Computed values

With r²SCAN, we obtain for hexagonal Sc<sub>3</sub>Co<sub>2</sub>IrSn<sub>3</sub> in P-62m, hexagonal a Co NQCC (absolute value) of 51.7 MHz, a highest NQR transition frequency for Co of 10.4 MHz, an EFG V<sub>zz</sub> (Sn) of 12.8 ×10²¹ V/m² and an EFG asymmetry parameter η at the Sn site of 0.47. With r²SCAN, we obtain for orthorhombic Sc<sub>2</sub>Co<sub>2</sub>In in Immm, orthorhombic a Co NQCC (absolute value) of 13.3 MHz, a highest NQR transition frequency for Co of 2.85 MHz, an EFG V<sub>zz</sub> (In) of 19.1 ×10²¹ V/m², an EFG asymmetry parameter η at the In site of 0.62, an In NQCC (absolute value) of 356 MHz and a highest NQR transition frequency for In of 57.4 MHz. Calculations on tetragonal Sr<sub>2</sub>NiMoO<sub>6</sub> (strontium nickel molybdate) in I4/m, tetragonal with r2SCAN+U yield a Ni NQCC (absolute value) of 2.37 MHz, a highest NQR transition frequency for Ni of 1.19 MHz, an EFG V<sub>zz</sub> (Mo) of 1.26 ×10²¹ V/m², an EFG asymmetry parameter η at the Mo site of 0.11, a Mo NQCC (absolute value) of 0.670 MHz and a highest NQR transition frequency for Mo of 0.201 MHz. With r²SCAN, we obtain for tetragonal Zr<sub>2</sub>ZnSb<sub>3</sub> in P-4m2, tetragonal a Zn NQCC (absolute value) of 1.64 MHz and a highest NQR transition frequency for Zn of 0.491 MHz. With r²SCAN, we obtain for tetragonal Ag<sub>2</sub>FeGeS<sub>4</sub> in I-42m, tetragonal a Ge NQCC (absolute value) of 5.25 MHz, a highest NQR transition frequency for Ge of 0.875 MHz, an EFG V<sub>zz</sub> (S) of 13.1 ×10²¹ V/m², an EFG asymmetry parameter η at the S site of 0.33, a S NQCC (absolute value) of 22.0 MHz and a highest NQR transition frequency for S of 11.2 MHz. With r²SCAN, we obtain for tetragonal ThNi<sub>2</sub>B<sub>2</sub>C in I4/mmm, tetragonal a Ni NQCC (absolute value) of 11.2 MHz, a highest NQR transition frequency for Ni of 5.58 MHz, an EFG V<sub>zz</sub> (B) of -1.02 ×10²¹ V/m², an EFG asymmetry parameter η at the B site of 0.00, a B NQCC (absolute value) of 1.00 MHz and a highest NQR transition frequency for B of 0.500 MHz. With r²SCAN, we obtain for triclinic Ba<sub>8</sub>Sr<sub>2</sub>In in P-1, triclinic an In NQCC (absolute value) of 26.1 MHz and a highest NQR transition frequency for In of 4.30 MHz. Calculations on orthorhombic TlCu<sub>2</sub>Br<sub>2</sub>Cl in Cmcm, orthorhombic with r2SCAN+rVV10 yield a Cl NQCC (absolute value) of 6.92 MHz and a highest NQR transition frequency for Cl of 3.47 MHz. Calculations on hexagonal MgAgGa in P-62m, hexagonal with r²SCAN yield a Ga NQCC (absolute value) of 21.5 MHz and a highest NQR transition frequency for Ga of 11.0 MHz. Calculations on orthorhombic VW<sub>6</sub>Mo in Cmmm, orthorhombic with r²SCAN yield a Mo NQCC (absolute value) of 0.144 MHz and a highest NQR transition frequency for Mo of 0.042 MHz. With r2SCAN+rVV10, we obtain for trigonal Cs<sub>2</sub>LiRhBr<sub>6</sub> in P-3m1, trigonal a Br NQCC (absolute value) of 288 MHz and a highest NQR transition frequency for Br of 144 MHz. Calculations on tetragonal BaZnAm<sub>2</sub>O<sub>5</sub> in I4/mcm, tetragonal with r²SCAN yield a Zn NQCC (absolute value) of 16.8 MHz and a highest NQR transition frequency for Zn of 4.96 MHz. Calculations on tetragonal ZrTaFe<sub>2</sub> in P4/mmm, tetragonal with r²SCAN yield a Ta NQCC (absolute value) of 396 MHz, a highest NQR transition frequency for Ta of 84.2 MHz, an EFG V<sub>zz</sub> (Fe) of -0.60 ×10²¹ V/m² and an EFG asymmetry parameter η at the Fe site of 0.54. With r²SCAN, we obtain for Ca2Cu2Sn in C2/c a Cu NQCC (absolute value) of 40.7 MHz, a highest NQR transition frequency for Cu of 20.4 MHz, an EFG V<sub>zz</sub> (Sn) of -1.08 ×10²¹ V/m² and an EFG asymmetry parameter η at the Sn site of 0.28. Calculations on orthorhombic RbZnMoF<sub>6</sub> in Imma, orthorhombic with r2SCAN+U yield a Zn NQCC (absolute value) of 13.7 MHz, a highest NQR transition frequency for Zn of 4.09 MHz, an EFG V<sub>zz</sub> (Mo) of 4.84 ×10²¹ V/m², an EFG asymmetry parameter η at the Mo site of 0.96, a Mo NQCC (absolute value) of 2.58 MHz and a highest NQR transition frequency for Mo of 0.686 MHz. Calculations on HfNiRhPt in Pmmm with r²SCAN yield a Ni NQCC (absolute value) of 5.09 MHz, a highest NQR transition frequency for Ni of 2.62 MHz, an EFG V<sub>zz</sub> (Rh) of -6.62 ×10²¹ V/m² and an EFG asymmetry parameter η at the Rh site of 0.61. With r²SCAN, we obtain for orthorhombic SrLuCuSeS<sub>2</sub> in Cmcm, orthorhombic a Lu NQCC (absolute value) of 427 MHz, a highest NQR transition frequency for Lu of 83.7 MHz, an EFG V<sub>zz</sub> (Cu) of 2.25 ×10²¹ V/m², an EFG asymmetry parameter η at the Cu site of 0.62, a Cu NQCC (absolute value) of 11.9 MHz and a highest NQR transition frequency for Cu of 6.35 MHz. With r2SCAN+rVV10, we obtain for monoclinic CsRbSnTe<sub>2</sub>Se in C2/m, monoclinic a Rb NQCC (absolute value) of 6.59 MHz, a highest NQR transition frequency for Rb of 3.30 MHz, an EFG V<sub>zz</sub> (Sn) of -11.1 ×10²¹ V/m², an EFG asymmetry parameter η at the Sn site of 0.83, an EFG V<sub>zz</sub> (Se) of 37.3 ×10²¹ V/m² and an EFG asymmetry parameter η at the Se site of 0.15. With r²SCAN, we obtain for orthorhombic CaGdCuSeS<sub>2</sub> in Cmcm, orthorhombic a Gd NQCC (absolute value) of 213 MHz, a highest NQR transition frequency for Gd of 108 MHz, an EFG V<sub>zz</sub> (Cu) of 2.09 ×10²¹ V/m², an EFG asymmetry parameter η at the Cu site of 0.59, a Cu NQCC (absolute value) of 11.1 MHz and a highest NQR transition frequency for Cu of 5.88 MHz. Calculations on Sc8Co2Al in C2/m with r²SCAN yield an Al NQCC (absolute value) of 2.99 MHz and a highest NQR transition frequency for Al of 0.889 MHz. With r2SCAN+U, we obtain for monoclinic CuMn<sub>2</sub>O<sub>5</sub> in C2/c, monoclinic a Mn NQCC (absolute value) of 9.48 MHz and a highest NQR transition frequency for Mn of 2.80 MHz. Calculations on BaPt3GeSb in Cmcm with r²SCAN yield a Ge NQCC (absolute value) of 40.9 MHz, a highest NQR transition frequency for Ge of 6.54 MHz, an EFG V<sub>zz</sub> (Sb) of 19.1 ×10²¹ V/m², an EFG asymmetry parameter η at the Sb site of 0.45, a Sb NQCC (absolute value) of 251 MHz and a highest NQR transition frequency for Sb of 72.7 MHz. Calculations on orthorhombic MgZnO<sub>2</sub> in Pna2<sub>1</sub>, orthorhombic with r²SCAN yield a Zn NQCC (absolute value) of 2.32 MHz and a highest NQR transition frequency for Zn of 0.664 MHz. With r²SCAN, we obtain for tetragonal HfNb<sub>2</sub>Pd in P4mm, tetragonal a Pd NQCC (absolute value) of 146 MHz and a highest NQR transition frequency for Pd of 43.7 MHz.